Simulation summary

Ru(0001) surface with a 1/4 ML p(2×2) oxygen adlayer in hcp hollow sites, surface Ru atom (bonded to 9 Ru, and to N of the adsorbate; 1.1 Å below the adsorbate-free surface's top heavy atom) beside intact adsorbed HNMe2, adsorbate coverage of 0.99 per nm²
functional: RPBE ΔSCF on r2SCAN+rVV10 geometries
remark: its lab check passed, but had no case like this
Fermi-referenced Ru 3d5/2 XPS binding energy calibrated to a single measured peak: 279.69 eV
EB(Ru 3d5/2) − EB(substrate Ru 3d5/2): -0.31 eV

otherwise H-terminated Ge(110), band of the bend of GeH bonded to two Ge (the higher in wavenumber of 2 such; one mode per cell) at the reacting site after the step GeH3* → GeH* + H2(g) (at two bonded surface atoms (Ge-GeH3 and Ge-H)), in-plane cell area of 1.4 nm²
functional: rev-vdW-DF2
remark: not checked against measurements; the product may have lower forms
integrated IR absorption intensity per cell, polarised along the surface normal: 1.9 km/mol

cleavage of the Zn–O bond in the Zn(OH)(H2O)2–OZn(OH)(H2O)2 cluster (a model of In, Ga, Zn or Sn oxide, e.g. IGZO or ITO) by aqueous HF2⁻, microsolvated by 3 extra waters, 1 mol/L etchant, metal binds the entering ligand first
functional: ωB97M-V/C-PCM//B3LYP-D4
remark: this method missed its lab check; the change with temperature is unreliable; the metal has fewer neighbors than in many solids, so may react far more easily than its film; the metal may hold too few waters; ωB97M-V's barriers on metals are below measured ones; forms with a further bridge, which can be much lower, were left out
common logarithm of the transition-state theory (TST) rate per bond per second in 1 molar etchant at 80 °C: 6.5

intermediate IM2 in the Si-Ge bond-breaking reaction of OH⁻(aq) with the SiGe model cluster SiH2F-GeH3, 3 further explicit waters, etchant at 1 mol/L, associative path; at this point: with the bond broken and a new group on the center
functional: ωB97M-V/SMD//B3LYP-D4
IAO atomic charge at the Si centre: 1.44 e
IAO charge on the leaving Ge: -0.40 e
Si–O Wiberg index for the newly created bond: 0.84

intermetallic ScCu2 (I4/mmm)
functional: r2SCAN + Boltzmann transport
remark: this method missed its lab check
ρph along the a axis at 373 K: 15.2 μΩ-cm
electron-phonon resistivity at 373 K along [001]: 18.6 μΩ-cm
direction-averaged phonon-limited resistivity at 373 K: 16.2 μΩ-cm

HBr adsorbed on GaN(0001), with OH on three in four of the top Ga atoms and H2O on the rest, coverage 0.95 per nm², reacted: split into Br (unbound) and H (on O), 1 Br-H bond opened
functional: RPBE-D3//r2SCAN+rVV10
remark: not checked against measurements; the slab has an unscreened polarization field; the surface is metastable, as it has a lower form; other products may be lower
adsorption energy with surface reaction, referenced to the gas-phase molecule (exothermic negative): -0.83 eV

B2 RhZn
functional: rev-vdW-DF2
remark: not checked against measurements
harmonic formation enthalpy at 298 K: -0.369 eV per atom

H loss from Si3H8* to give SiH3SiHSiH3* and H* on the Si-terminated (111) facet of C54-type TiSi2 already carrying 8.8 Si adatoms per nm², in-plane cell area 1.36 nm²
functional: optB88-vdW//rev-vdW-DF2
remark: the same calculation in rev-vdW-DF2 missed its lab check on clean surfaces' barriers
forward barrier Ea,fwd, referenced to the adsorbed reactant: 0.88 eV
reverse activation barrier from the separately adsorbed products: 1.50 eV
ETS − E(gas-phase reactant): 0.25 eV

monoclinic HfO2 (P21/c), Cr migration by the interstitial mechanism, path: the lowest for long-range travel along one line, charge +3
functional: r2SCAN
remark: a rival form or path lies close; the supercell may bias an open shell's anisotropy; not checked against measurements
lowest principal value of the migration dipole tensor, P_saddle − ⟨P_ground⟩ with the ground state averaged over its orientations (positive when it dilates the lattice): 2.1 eV
intermediate principal value of the saddle-point elastic dipole tensor relative to the orientation-averaged ground state (positive = expansive): 14.3 eV
max. principal value of the migration dipole tensor, transition state minus orientational average of the ground state (> 0 for expansion): 23.0 eV

W at the Rh/β-Si3N4 coincidence phase boundary, (111) plane of Rh against (0001) plane of β-Si3N4, A = 1.56 nm² per solute, coincidence lattice of 25:3 surface meshes, azimuthal rotation 30°, Si3N4 strained by 2% and 2%
functional: RPBE
remark: the same calculation in r2SCAN missed its lab check; an idealized interface, with no sites tried inside the Si3N4
Rice-Wang ΔW_sep per solute, solute retained on the cleaved Rh surface (< 0 embrittling): -0.14 eV

(Zn, Si) co-doped layered hexagonal Al0.75Sc0.25N with 8.33% Zn and 8.33% Si on the cation sites, layers held flat, zero external stress, random alloy modelled by one Al28Sc12Si4Zn4N48 SQS
functional: r2SCAN
remark: not checked against measurements
energy above the wurtzite phase: 163.6 meV per formula unit

clean Rh(111) surface, surface Rh atom (bonded to 9 Rh, and to S of the adsorbate; 0.1 Å above the adsorbate-free surface's top heavy atom) beside intact adsorbed COS, adsorbate coverage of 1.01 per nm²
functional: RPBE ΔSCF on r2SCAN+rVV10 geometries
remark: its lab check passed, but had no case like this; at best metastable, as a reacted form is lower
Fermi-referenced Rh 3d5/2 XPS binding energy calibrated to a single measured peak: 307.02 eV
EB(Rh 3d5/2) − EB(substrate Rh 3d5/2): -0.20 eV

amorphous InGaZnO_x (In/Ga/Zn molar ratio 3/1/1), O atom (bonded to 2 Ga and 1 Zn at 1.83 to 1.97 Å), defect-free quenched configuration #4
functional: r2SCAN with semicore states
remark: such values missed their lab check; a learned potential made the glass
C_Q(¹⁷O): 4.62 MHz

clean Cu(111) surface, reaction HfCp(NMe2)3 → C11H22HfN3* + H* (by C-H scission; HfCp(NMe2)3 = (cyclopentadienyl)tris(dimethylamido)hafnium) at a full inhibitor layer of methanethiol (bound by MeSH → CH3S* + ½ H2; 6.1 per nm²), less one molecule per cell,, supercell area 1.48 nm², p_gas = 10 Pa
functional: transition-state theory on rev-vdW-DF2//r2SCAN+rVV10
remark: not checked against measurements; a product has no bond to the surface, and might desorb; an unconfirmed saddle; the inhibitors move aside, over an unknown barrier; with estimated vibrations
decadic logarithm of the reverse reaction rate constant, k in s⁻¹, at 250 °C: 11.7

β-trisilicon tetranitride, point defect Mn_Si, defect charge -1, total spin 2, approximate point group Cs
functional: HSE06
spin population summed over all Mn atoms: 3.66 electrons
spin population summed over all N atoms: 0.24 electrons
spin population summed over all Si atoms: 0.11 electrons

amorphous oxide of In and Ga in the atomic ratio 2:1, O atom (bonded to 3 In and 1 Ga; 3.12 Å from the defect) at an O vacancy (charge 0; the missing O was bonded to 2 In and 1 Ga; nearest metals In at 1.7 Å, In at 1.7 Å, Ga at 2.6 Å, Ga at 3.1 Å and Ga at 3.3 Å)
functional: r2SCAN
remark: not checked against measurements; a learned potential made the glass; it may ionize in a larger cell; with the core hole its sign may differ
initial-state ΔBE(O 1s) vs. the O mean in the defect-free film: -0.03 eV
O 1s BE shift (initial state only, same atom, defective minus pristine): -0.31 eV

amorphous SiO2 with 4.1 OH/nm², reaction C5H9O2* + H2 → tBuCOOH + H* at a full inhibitor layer of pivalic acid (bound by tBuCOOH + OH* → C5H9O2* + H2O; 2.8 per nm²), A = 1.45 nm² per cell
functional: ωB97M-V//r2SCAN+rVV10
remark: r2SCAN+rVV10 missed its lab check on layers' densities and losses; one patch of a glass that a learned potential made; the slab has a lower form
activation barrier relative to the adsorbed state: 2.08 eV
transition-state energy referenced to the reactants at infinite separation: 1.95 eV
reaction energy from the separated reactants to the adsorbed products: 0.56 eV
reaction energy from the separated reactants to the separated products: 1.18 eV
product desorption energy: 0.61 eV

single Zn interstitial in a-C:H with 36% H content, midgap Fermi level
functional: r2SCAN+rVV10 on r2SCAN geometries
remark: not checked against measurements; the glass is a bond-switching model; no lower charge was tried
preferred charge state: 0.00 e

indium gallium zinc oxide (P2/m), Ga_Zn-V_O, cation-ordered structure, O site coordinated by 3 In + 1 Zn, average distance 2.12 Å, total magnetic moment 1 μB for q = +2 and 0 μB for q = +1, metastable configuration for q = +1
functional: r2SCAN
remark: one charge is never the lowest (negative U); the pair isn't bound at some charges; from an extrapolated curve; such values missed their lab check
lattice relaxation energy in charge state +1, starting from the relaxed structure of charge state +2: 0.89 eV

ring-opening reaction between aqueous OH⁻ and the strained-SiO2 model compound Si(OH)2O(SiH2O) via Si–O scission at Si(OH)2-O, 3 additional explicit water molecules, 1 M etchant, associative mechanism
functional: ωB97M-V/C-PCM//B3LYP-D4
remark: this method missed its lab check
ΔG‡ at 25 °C (maximum rise in G from the reactants or any prior minimum): 45.3 kJ/mol
common logarithm of the transition-state theory (TST) rate per bond per second in 1 molar etchant at 25 °C: 4.9

4H-carborundum (P63mc), Ga_Si-O_i, 4H polytype, charge +1, Cs symmetry, local vibrational mode: the 3rd highest of 3, mainly a stretch of Si-O, in a phonon gap
functional: PBEsol at r2SCAN's lattice
remark: its lab check passed, but had no case like this
harmonic wavenumber: 687 cm^-1

HfO2:Si (Pca2₁, Si on 6.25% of cation sites), lattice-matched to the polar phase's (001) plane under +2% biaxial strain, own minimum-energy orientation, cation disorder from a single Hf30Si2O64 SQS
functional: LDA
remark: not checked against measurements
relative energy ΔE (vs. monoclinic film): 60.7 meV per formula unit

perovskite CaTiO3 with 1 Y for Ti and 1 Ta for Ti in 8 formula units, lowest arrangement found, stress-free, space group P1, pseudocubic axes a ≤ b ≤ c
functional: PBEsol
remark: the same calculation in PBEsol on the r2SCAN+rVV10 structure missed its lab check
electronic dielectric constant along a: 5.57
high-frequency dielectric constant along b: 5.56
ε∞ along c: 5.38

p(2×1)-O/Mo(110) (0.5 ML, threefold hollow), C atom (bonded to 2 H and 2 C) of intact adsorbed EtCOOH, adsorbate coverage of 0.89 per nm²
functional: r2SCAN ΔSCF on r2SCAN+rVV10 geometries
remark: not checked against measurements
core-level C 1s binding-energy shift (relative to C bonded to 2 H and 2 C in gaseous EtCOOH, after adding the adsorbate-free surface's work function): -0.51 eV
initial-state part of the C 1s shift (relative to C bonded to 2 H and 2 C in gaseous EtCOOH, after adding the adsorbate-free surface's work function): 1.32 eV
final-state (screening) part of the C 1s shift (relative to C bonded to 2 H and 2 C in gaseous EtCOOH, after adding the adsorbate-free surface's work function): -1.83 eV

Pca2_1 ZrO2 (001) slab in vacuum (6 cation layers), polar axis along c, F⁻ added to the positive face and F substituted for O on the negative face, 2 of each per 27 Å² cell, face polarity as cut
functional: r2SCAN on r2SCAN+rVV10 geometries
remark: not checked against measurements; the film left that phase as it relaxed, and what it became depends on the search; rough, as the bare film leaves this phase
total-energy change from the pristine slab per charge pair introduced at the surfaces, with HF as reactant and H2O as product (negative = exothermic): -3.106 eV

the aqueous cleavage of the Si-N bond of Si(NHSiH3)2(OH)-NHSiH3 (a cluster model of silicon nitride) by water (helped by ethylenediamine), 3 further explicit waters, etchant at 1 mol/L, associative path
functional: LC-ωPBE-D3(BJ)/SMD//B3LYP-D4
remark: this method missed its lab check
product-complex free energy at 25 °C, referenced to the free reactants: -5.9 kJ/mol

gas-phase dissociative ionization e⁻ + GeMe2Br → GeMe2 + Br⁺ + 2 e⁻
functional: ωB97M-V//ωB97X-D3(BJ)
remark: not checked against measurements; a structure keeps a stray imaginary mode
thermochemical threshold Eth(0 K): 14.16 eV

α-Al2O3 (R-3c), vacancy of O next to interstitial H, charge 0, spin 1/2, about C1 symmetry
functional: HSE06
remark: this charge is never the stable one
spin population summed over all Al atoms: 0.50 electrons
spin population summed over all H atoms: 0.23 electrons
spin population summed over all O atoms: 0.27 electrons

tetraboron carbide (Cm), point defect Cl_C, lattice site of multiplicity 2 and Wyckoff letter a, bonded to 4 B, bond lengths averaging 1.56 Å
functional: r2SCAN
d_min(Cl–B), q = +3: 1.77 Å
displacement of Cl from the lattice site in charge state +3: 0.11 Å
d_min(Cl–B), q = +2: 1.82 Å
displacement of Cl from the lattice site in charge state +2: 0.19 Å
d_min(Cl–B), q = +1: 1.83 Å
displacement of Cl from the lattice site in charge state +1: 0.22 Å

In-substituted SiGe (F-43m, 3.12% In occupancy on the Ge site, 7.3×10²⁰ cm⁻³), atomically ordered alloy, neutral dopants on a regular lattice, r2SCAN cell of the dopant-free crystal, SOC off
functional: r2SCAN
remark: the same calculation in HSE06 missed its lab check
theoretical Eg(charged) − Eg(neutral) for the undoped host with as many holes in jellium: 0.016 eV
m*h,opt of the undoped host at matched carrier density with jellium compensation: 0.318 m₀
unscreened free-carrier plasma energy of the dopant-free host under p-type jellium doping to the same carrier concentration: 1.78 eV

HfO2:(Gd,Ta) in the polar Pca2₁ phase, on 3.12% and 3.12% of cation sites respectively, zero stress, one Hf30GdTaO64 SQS supercell, best unconstrained minimum-energy path found for switching 32 f.u.
functional: r2SCAN+rVV10
remark: 4f levels left out
transition-state cell volume normalised by the number of cation sites: 33.03 Å³
theoretical energy gap (at the transition state): 4.25 eV

cubic diamond (carbon), point defect O_C, charge +1, spin 1/2, about C3v symmetry, nucleus: C with 4 C at 1.53 to 1.55 Å, 2.32 Å from the atom with the most spin, mean of 3 alike
functional: HSE06
principal ¹³C hyperfine coupling constant of smallest magnitude: 34.6 MHz
intermediate-magnitude principal value of the ¹³C hyperfine tensor: 35.0 MHz
principal ¹³C hyperfine coupling constant of largest magnitude: 48.7 MHz
core contribution to A_iso(¹³C): -3.90 MHz